Computed values

Compound & System & Theory & Largest C-W-N angle [degrees] \\
\hline
gaseous W(CO)4(NCMe) & name: (acetonitrile)tetracarbonyltungsten & ωB97X-D3(BJ) & 167 \\